Simulation summary

Task: estimate the DFT-r2SCAN result for Zn4HfSr [P6/mmm].
Answer: density of states at the Fermi energy including spin-orbit interaction 0.37 per eV per atom

Task: estimate the DFT-r2SCAN result for Am3GaNiS7 [P6_3].
Answer: Ni-site V_zz 1.41 ×10²¹ V/m², asymmetry parameter η of the Ni EFG tensor 0.00, abs(C_Q) for Ni 5.54 MHz, highest Ni NQR frequency 2.77 MHz, Ga-site V_zz 1.02 ×10²¹ V/m² and asymmetry parameter η of the Ga EFG tensor 0.00

Q: What does DFT-r2SCAN give for Sn4GaCu3Sr2 [P-4m2]?
A: The number of 3d electrons per copper atom in filled states is 9.8, the barycentre of the filled part of the Cu 3d band referenced to the Fermi energy is -3.15 eV, the number of 4s electrons per gallium atom in filled states is 1.2, the barycentre of the filled part of the Ga 4s band referenced to the Fermi energy is -6.84 eV, the number of 4p electrons per gallium atom in filled states is 2.3 and the barycentre of the filled part of the Ga 4p band referenced to the Fermi energy is -3.83 eV.

Q: What does DFT-r2SCAN give for Zn6TiSc2 [P6/mmm]?
A: The density of states at the Fermi level is 0.53 per eV per atom.